compound & symmetry & case & method & remark & result \\
\hline
AgCuIn8Ni2 & P422 & - & vdW-DF2 & - & density of electronic states g(E) within roughly 0.4 eV on either side of the Fermi level 0.533 states/eV per atom \\
FeIn3Zr2 & P6_3/mmc & - & LDA & not the ground state & density of electronic states g(E) within roughly 0.4 eV on either side of the Fermi level 1.095 states/eV per atom; spin polarization around the Fermi energy -16.22 % \\
O6ScTi2V & R3 & R3 ordered phase, 100% dissimilar pairs & mBEEF & - & density of electronic states g(E) within roughly 0.4 eV on either side of the Fermi level 0.418 states/eV per atom; spin polarization around the Fermi energy 78.67 %; highest spin moment of any atom 2.426 μ_B \\
AlCu3Ti & R-3m & R-3m ordered phase, 57% dissimilar pairs & GGA-PBEsol & - & density of electronic states g(E) within roughly 0.4 eV on either side of the Fermi level 0.576 states/eV per atom; spin polarization around the Fermi energy 7.24 %; highest spin moment of any atom 0.316 μ_B \\
HfNi3P4PdTi2 & Pm & at p = 8 GPa & GGA-PBEsol & - & density of electronic states g(E) within roughly 0.4 eV on either side of the Fermi level 0.358 states/eV per atom \\
Ag3Mn & P4/mmm & sheared by +3.6% between the [110] and [001] axes & GGA-PBEsol & - & density of electronic states g(E) within roughly 0.4 eV on either side of the Fermi level 0.588 states/eV per atom; highest spin moment of any atom 4.018 μ_B; strain-induced change in total energy 4.018 meV per atom; tangential stress 2.132 GPa \\
WO2 & Pbcn & - & vdW-DF & - & density of electronic states g(E) within roughly 0.4 eV on either side of the Fermi level 0.333 states/eV per atom \\
Co2Cu5Ni5 & C2/m & +0.75% biaxial strain parallel to (001) & GGA-PBEsol & doubtful: the average over energy may be far from the value at the Fermi level itself, and can even change the other way & density of electronic states g(E) within roughly 0.4 eV on either side of the Fermi level 1.101 states/eV per atom \\